First-principles data

HSE06 run on ferroelectric orthorhombic HfO2, aluminum-on-hafnium substitution, charge 0, spin 1/2, about C1 symmetry, nucleus: O with 1 Al at 1.98 Å and 2 Hf at 2.04 to 2.15 Å, 2.45 Å from the atom with the most spin (remark: a lower, rearranged state exists; the electron may be partly the host's own) finished: smallest-magnitude principal value of the ¹⁷O hyperfine tensor = -2.24 MHz, ¹⁷O principal hyperfine coupling constant (middle by magnitude) = -2.64 MHz, largest-magnitude principal value of the ¹⁷O hyperfine tensor = -56.1 MHz, core-polarisation term of the isotropic ¹⁷O HFCC = 15.0 MHz
ωB97X-D3(BJ) run on gaseous WSF3⁺, singlet, cation of: trifluorosulfidotungsten finished: charge on the W atom from Hirshfeld population analysis (HPA) = 1.06 e, charge on the S atom from Hirshfeld population analysis (HPA) = 0.17 e, Hirshfeld atomic charge of each F = -0.08 e
ωB97X-D3(BJ) run on reactant complex of the gas-phase ligand exchange Si(CH3)3(N(CH3)2) + AlH3 → SiH(CH3)3 + AlH2(N(CH3)2), in the singlet electronic state finished: silicon–nitrogen distance for the bond that the reaction cleaves = 1.82 Å, MBO of the Si–N bond that breaks in the reaction = 0.84, aluminum–hydrogen distance for the bond that the reaction cleaves = 1.61 Å, MBO of the Al–H bond that breaks in the reaction = 0.94, separation of the silicon and hydrogen atoms between which the reaction forms a bond = 3.28 Å, Mayer bond order of the Si–H bond formed in the reaction = 0.00
PBEsol ΔSCF on r2SCAN geometries run on GaAs, antimony-on-gallium substitution, charge 0, atom: As with 3 Ga at 2.47 Å and 1 Sb at 2.69 Å, 2.7 Å from the defect (remark: such values missed their lab check; one k-point can split like atoms by about 0.3 eV) finished: As 3d core-level binding energy shift from the defect-free crystal = 0.15 eV